NbW (I4_1/amd), -3% (110) biaxial strain by TPSS (remark: doubtful: it includes the strain energy of another functional's geometry) -> energy relative to the unstrained cell 28.57 meV/atom
BiGaS3, ultrathin sheet by GGA-PBEsol -> mean distance to the nearest neighbour 2.444 Å, height between the outermost atoms 4.664 Å, lattice constant a 3.588 Å, lattice constant b 10.56 Å, mean distance from the Ga site to its 3 nearest neighbours 2.359 Å
NaMg4LaAs4 (P2/m) by GGA-PBEsol -> mean distance from the As site to its 7 nearest neighbours 2.857 Å
Sc4C3 (R-3m) by LDA -> density 3.362 g/cm³, mean distance to the nearest neighbour 2.159 Å, lattice constant a 3.697 Å, lattice constant c 27.02 Å, mean distance from the Sc site to its 4 nearest neighbours 2.264 Å
In3NSb2 (P3m1) by r²SCAN -> volume 28.1 Å³ per atom
YGaAl2N4 (Pmm2) by PET-MAD-S 1.6+D3(BJ) (machine-learned potential) -> lowest optical phonon at the zone centre (negative if imaginary) -92.45 cm⁻¹
Tb2Mn3Ge5 (Ibam) by GGA-PBE -> lattice constant a 9.752 Å, lattice constant b 12.38 Å, lattice constant c 5.651 Å
ordered ZnSe0.25Te0.75 (Pmm2), same cell size and shape as Mn4SeTe3 by rev-vdW-DF2 -> mean distance to the nearest neighbour 2.632 Å, mean distance from the Zn site to its 8 nearest neighbours 2.762 Å